Computed values

According to rev-vdW-DF2, the reaction Ru(Me-amd)2* → Ru(Me-amd)* + Me-amd* on Ru(0001) (Me-amd: N,N'-dimethylacetamidinate) (remark: this method puts whole depositions too far uphill) has a reaction energy relative to isolated adsorbed species, without coadsorbate interactions of 0.14 eV.
At the HSE06-D3(BJ)//r2SCAN+rVV10 level, the reaction PH2* → PH* + H* (decomposition of an adsorbed fragment; the group's H moves to a surface Si atom that is two bonds from its site, and its P atom bonds to a surface Si atom that is bonded to its site) at the two atoms of one dimer (Si-PH2 and Si-H) on Si(001)-2×1 surface with a single subsurface Ge atom beneath the reactive site, otherwise clean (2.36 nm² cell) (remark: not checked against measurements; a bare dimer is flat rather than buckled in some state) shows a reaction energy ΔE of -0.07 eV and a ΔE<sub>r</sub> (product at best site found) of -0.61 eV.
At the optB88-vdW//r2SCAN+rVV10 level, the reaction MoOCl4 → MoOCl3* + Cl* at a full inhibitor layer of bis(dimethylamino)dimethylsilane (bound by SiMe2(NMe2)2 → SiC6H17N2* + ½ H2; 2.0 per nm²) on clean Mo(110) (1.54 nm² cell) (remark: not checked against measurements; a product has no bond to the surface, and might desorb; the inhibitors move aside, over an unknown barrier) shows a reaction energy with the products still adsorbed, referenced to the separated reactants of -3.11 eV.
At the RPBE//rev-vdW-DF2 level, the surface reaction CH<sub>3</sub>CHC(O)CHCHCHC_ads → CH<sub>3</sub>CHC(O)CCHCHC_ads + H_ads on single-crystal Ir(111) (remark: not checked against measurements) shows a reaction energy relative to isolated adsorbed species, without coadsorbate interactions of 0.12 eV.
According to r2SCAN+rVV10//rev-vdW-DF2, CH<sub>3</sub>Cl* → CH<sub>3</sub>* + Cl* on the Si-terminated C54-TiSi<sub>2</sub>(111) surface (remark: not checked against measurements) has a reaction energy relative to isolated adsorbed species, without coadsorbate interactions of -1.39 eV.
At the rev-vdW-DF2//r2SCAN+rVV10 level, the reaction Mo(PhEt)2 → Mo(PhEt)* + PhEt (Mo(PhEt)2 = bis(ethylbenzene)molybdenum) on methylated amorphous SiO<sub>2</sub> as a model for SiOCH, with 2.8 Si–CH<sub>3</sub> nm⁻² and 1.4 OH nm⁻² (1.45 nm² cell) (remark: not checked against measurements; one patch of a glass that a learned potential made; the slab may have a lower form) shows a reaction energy with the products still adsorbed, referenced to the separated reactants of 1.61 eV, an energy of the separated products relative to the separated reactants of 2.24 eV and a gaseous product desorption energy of 0.63 eV.
At the r2SCAN+rVV10//rev-vdW-DF2 level, the elementary step SiBrCH3* → SiCH3* + Br* on the Si-terminated (210) surface of TiSi (cell with b < c < a) (remark: not checked against measurements) shows a reaction energy relative to isolated adsorbed species, without coadsorbate interactions of 0.19 eV.
At the r2SCAN+rVV10//rev-vdW-DF2 level, the reaction WOCl4* + Zn* → WOCl3* + ZnCl* on W(110) (remark: this method puts whole depositions too far uphill) shows a reaction energy relative to isolated adsorbed species, without coadsorbate interactions of -0.69 eV.
According to RPBE//rev-vdW-DF2, the reaction C2* → 2 C* on Si-terminated Mo3Si(110) (remark: not checked against measurements) has a reaction energy relative to isolated adsorbed species, without coadsorbate interactions of 1.37 eV.
According to optB88-vdW//rev-vdW-DF2, AlCl* + H* -> Al* + HCl* on CoAl(110) (Al/Co termination) (remark: this method puts whole depositions too far uphill) has a reaction energy relative to isolated adsorbed species, without coadsorbate interactions of 2.51 eV.
At the r2SCAN+rVV10//rev-vdW-DF2 level, the Si<sub>3</sub>H<sub>8</sub>* → SiH<sub>3</sub>SiH<sub>2</sub>SiH<sub>2</sub>* + H* step on the Si-terminated PtSi(011) slab (axes b < a < c) (remark: not checked against measurements) shows a reaction energy relative to isolated adsorbed species, without coadsorbate interactions of -1.68 eV.
At the rev-vdW-DF2//r2SCAN+rVV10 level, the reaction MoCl5 → MoCl4* + Cl* at a full inhibitor layer of butanethiol (bound by BuSH + OH* → C4H9S* + H2O; 3.3 per nm²) on amorphous HfO<sub>2</sub> surface bearing 6.7 OH groups per nm² (1.19 nm² cell) (remark: not checked against measurements; one patch of a glass that a learned potential made; other bonds change too) shows a reaction energy with the products still adsorbed, referenced to the separated reactants of -0.61 eV.
At the optB88-vdW//rev-vdW-DF2 level, the step in which adsorbed C<sub>2</sub>H<sub>2</sub> and adsorbed O react to give adsorbed CHC and adsorbed OH on Pt(111) (remark: not checked against measurements) shows a reaction energy relative to isolated adsorbed species, without coadsorbate interactions of 0.74 eV.
According to optB88-vdW//rev-vdW-DF2, the surface reaction NH<sub>2</sub>N_ads → NHN_ads + H_ads on single-crystal Rh(111) (remark: not checked against measurements) has a reaction energy relative to isolated adsorbed species, without coadsorbate interactions of 0.14 eV.
At the optB88-vdW//r2SCAN+rVV10 level, the reaction nPrCOOH → C4H7O2* + H* (by C-H scission; nPrCOOH = butanoic acid) on clean Cu(111) (0.88 nm² cell) (remark: not checked against measurements) shows an annealed-surface reaction energy, separated reactants to adsorbed products of 0.12 eV.
At the optB88-vdW//rev-vdW-DF2 level, the reaction Hf(MeCp)(NH2)* → Hf(MeCp)(NH)* + H* on Hf/N-terminated HfN(100) (remark: this method puts whole depositions too far uphill; the program warned about an electronic state) shows a reaction energy relative to isolated adsorbed species, without coadsorbate interactions of -0.38 eV.
At the RPBE//rev-vdW-DF2 level, loss of one H atom from adsorbed CHCHCHCHCC to the surface, forming CCHCHCHCC* and H*, on Si-terminated WSi<sub>2</sub>(112) in the tetragonal phase (remark: not checked against measurements; the surface itself rearranges) shows a reaction energy relative to isolated adsorbed species, without coadsorbate interactions of 0.03 eV.
At the rev-vdW-DF2 level, the splitting of surface-bound Ta(NH<sub>2</sub>)(HI) into surface-bound Ta(NH<sub>2</sub>) and HI on the nitrogen-terminated (10-11) face of the epsilon phase of TaN (remark: this method puts whole depositions too far uphill) shows a reaction energy relative to isolated adsorbed species, without coadsorbate interactions of -0.14 eV.
According to r2SCAN+rVV10, the reaction [C4H9O3P]H* + MoCl5 → [C4H9O3P]MoCl4* + HCl at a full inhibitor layer of butylphosphonic acid (bound by BuPO3H2 + OH* → PC4H10O3* + H2O; 5.6 per nm²), less one molecule per cell, on Cu2O(100) with 5.6 bridging OH per nm² (a model of copper's native oxide) (1.43 nm² cell) (remark: not checked against measurements; the reference layer relaxed to a lower form) has an energy of the separated products relative to the separated reactants of 0.71 eV.
According to rev-vdW-DF2, the reaction Al(CH3)2ClF* → Al(CH3)ClF* + CH3* on Al/Ir-terminated IrAl(110) (remark: this method puts whole depositions too far uphill) has a reaction energy relative to isolated adsorbed species, without coadsorbate interactions of -0.66 eV.
According to optB88-vdW//rev-vdW-DF2, the surface reaction CHCHCCHC_ads → CCHCCHC_ads + H_ads on single-crystal Ni(111) (remark: not checked against measurements) has a reaction energy relative to isolated adsorbed species, without coadsorbate interactions of 0.17 eV.